Q: What does r²SCAN+rVV10 give for initially bare rutile TiO2(110), after adsorbing 2.6 HBr per nm² (1.15 nm² cell) (remark: from a provisional projection; sensitive to the slab's thickness)?
A: The initial-state average ICOHP of the back bonds to O left unbroken, for surface Ti that gains 1 added Br neighbours is -4.71 eV and the mean ICOHP per intact Ti–O back bond in the modified surface, surface Ti carrying 1 added Br is -3.93 eV.

Q: What does harmonic transition-state theory on RPBE//rev-vdW-DF2 give for the reaction ScCp3* → ScCp2* + (Cp)* on Al/Sc-terminated Al3Sc(111) (remark: no saddle, as the path falls straight to the products)?
A: The lg(k_fwd/s⁻¹) at 200 °C is 9.0, the lg(k_fwd/s⁻¹) at 300 °C is 9.6, the lg(k_fwd/s⁻¹) at 400 °C is 9.9, the log10(k_rev/s⁻¹) at 300 °C, per site at unit coverages is 6.9 and the log10 of the reaction probability per gas-surface collision at 300 °C is -6.6.

Q: What does ωB97M-V/SMD//B3LYP-D4 with 12 explicit outer waters give for [Zn(NH3)(H2O)5]²⁺ dissolved in water (singlet octahedral complex)?
A: The net intrinsic atomic orbital charge of the outer-sphere water molecules is 0.47 e.

Task: estimate the HSE06 result for La2TeI2 (space group R-3m, no. 166) (cell and coordinates from the r²SCAN meta-GGA) (remark: without dispersion, so weakly bound layers or chains may lie too far apart).
Answer: (ρ₀λ)_a, constant mean free path 25.4 ×10⁻¹⁶ Ω m², ρ₀λ product along c (constant mean free path approximation) 7720 ×10⁻¹⁶ Ω m² and ρλ (constant λ, from direction-averaged σ) 38.0 ×10⁻¹⁶ Ω m²

Q: What does LAK on r²SCAN geometries give for an In atom (bonded to 6 O; 3.24 Å from the defect) at interstitial H (charge -1; as H on metal; nearest metals Zn at 1.7 Å, Zn at 1.7 Å, In at 3.0 Å, In at 3.2 Å and Ga at 3.3 Å) in a-InGaZnO (In:Ga:Zn = 3:1:2) (remark: such values missed their lab check, which had only other elements; a learned potential made the glass; the structure isn't a minimum in HSE06; usually not the lowest form at this charge; includes a lasting rearrangement of the glass)?
A: The ¹¹⁵In nuclear quadrupole coupling constant (C_Q) is -104 MHz.

Task: estimate the r²SCAN+rVV10 result for the reaction Ge2H6(g) + H* → GeH3* + GeH4(g) (exchange with a surface group; the molecule's Ge atom gives one of its own H atoms to the leaving group, and takes the surface's) at a surface Si atom on Si(001) surface with a 2×1 surface unit cell and H termination (2.36 nm² supercell).
Answer: zero-point energy correction to the activation energy from the adsorbed state -0.08 eV, ΔZPE of the transition state relative to the separated reactants -0.05 eV, change in zero-point energy on adsorption, before reaction 0.03 eV and zero-point vibrational energy (ZPVE) correction to the reaction energy between separated reactants and separated products -0.02 eV

Task: estimate the r²SCAN-D4/SMD//B3LYP-D4 result for the aqueous cleavage of the Al-N bond of Al(OH)2(H2O)-NHAl(OH)2(H2O) (a cluster model of AlN) by NH2OH (by its O) (plus 3 explicit H2O, etchant conc. 1 M, route beginning with attachment of the incoming group to the metal) (remark: this method missed its lab check; the change with temperature is unreliable; the metal has fewer neighbors than in many solids, so may react far more easily than its film; the metal may hold too few waters; ωB97M-V's barriers on metals are below measured ones; forms with a further bridge, which can be much lower, were left out).
Answer: log₁₀(k_TST/s⁻¹) per bond (80 °C, [etchant] = 1 M) 4.4

Task: estimate the r²SCAN+rVV10 result for one NO molecule in amorphous phase of SiO2 (bottleneck geometry for a single cell: centre to nearest atom of the empty glass 2.7 Å, ring composition 9 Si and 9 O, shortest guest–glass separation N···O 2.57 Å) (remark: not checked against measurements; a learned potential made the glass; the search can miss sites where the gas takes an electron or reacts).
Answer: bottleneck energy of the easiest permeation path through the glass, relative to the permeant in vacuum -0.10 eV, activation energy for diffusion, from the most stable site to the top of the easiest path through the glass 0.20 eV and zero-point vibrational energy correction to the permeation barrier height 0.03 eV

Q: What does r²SCAN + transition-state theory give for H interstitial in 1:3:2 (In:Ga:Zn) amorphous In-Ga-Zn oxide (site average) (remark: a learned potential made the glass; not checked against measurements; in r2SCAN it would probably ionise first at some sites)?
A: The log10 of the jump rate in Hz at 100 °C, lowest-barrier H hop between metal neighbours, charge state -1 is 2.5, the log10 of the jump rate in Hz at 250 °C, lowest-barrier H hop between metal neighbours, charge state -1 is 5.4 and the log10 of the jump rate in Hz at 400 °C, lowest-barrier H hop between metal neighbours, charge state -1 is 6.9.

Q: What does B2GP-PLYP-D3(BJ)//ωB97X-D3(BJ) give for the reaction IrO2(OH)(g) + e⁻ → IrO2⁺(g) + OH(g) + 2e⁻ (remark: not checked against measurements)?
A: The 0 K thermochemical limit for the reaction is 13.84 eV.

Q: What does PBEsol (partly with r²SCAN force constants) + T-matrix and Boltzmann transport give for the point defect Sc_{Zn} in ZnO (defects of charge +1 at 1×10²⁰ cm⁻³, no scattering by free electrons or holes, mean over crystal directions) (remark: the same calculation in r2SCAN missed its lab check on dopants that give free carriers; the defect's scattering is probably a little low)?
A: The lattice contribution to thermal conductivity at 300 K including boundary scattering with Lb = 20 nm is 9.61 W/m·K, the lattice contribution to thermal conductivity at 300 K including boundary scattering with Lb = 100 nm is 18.5 W/m·K and the lattice contribution to thermal conductivity at 300 K including boundary scattering with Lb = 1000 nm is 30.2 W/m·K.

Q: What does harmonic transition-state theory on optB88-vdW//rev-vdW-DF2 give for the reaction CCHCH(O)CHC* → CCHCHO* + CHC* on Ir(111) (remark: the same calculation in rev-vdW-DF2 missed its lab check on barriers)?
A: The lg(k_fwd/s⁻¹) at 200 °C is 5.5, the lg(k_fwd/s⁻¹) at 300 °C is 7.0, the lg(k_fwd/s⁻¹) at 400 °C is 8.0 and the log10(k_rev/s⁻¹) at 300 °C, per site at unit coverages is 5.8.